{"compound": "vacant O site near the junction of GeO2 with the (001) surface of Ge", "system": "4.9 Å deep in the a-GeO2 layer measured from interface 2, bonded to 2 Ge", "method": "r2SCAN", "remark": "one site in one model; one charge is only metastable; not converged with the cell's size; the same calculation in HSE06 missed its lab check", "transition level above valence band of Ge (+2/+1) [eV]": -0.28, "transition level above valence band of Ge (+2/0) [eV]": -0.29, "transition level above valence band of Ge (+1/0) [eV]": -0.30}
{"compound": "vacant O site near the junction of Al2O3 with the (001) surface of Ge", "system": "interface 2 (bottom Ge(001) face against a-Al2O3), d = 3.4 Å into the Al2O3, site bonded to 3 Al atoms", "method": "r2SCAN", "remark": "one site in one model; one charge is only metastable; a nearby site is lower; a lower state of another sort isn't counted; includes a wider rearrangement of the stack; not converged with the cell's size; a lower structure may be missing; the same calculation in HSE06 missed its lab check", "transition level above valence band of Ge (+2/+1) [eV]": 0.84, "transition level above valence band of Ge (+2/0) [eV]": 0.75}
{"compound": "Ge dangling bond (backed by two Ge and one O) with P in place of the Ge near the interface of HfO2 on Ge(001)", "system": "at a depth of 0.3 Å in Ge, measured from interface 2 between its lower (001) face and HfO2", "method": "TASK", "remark": "one site in one model; one charge is only metastable; the same calculation in HSE06 missed its lab check", "transition level above valence band of Ge (0/-1) [eV]": 0.94}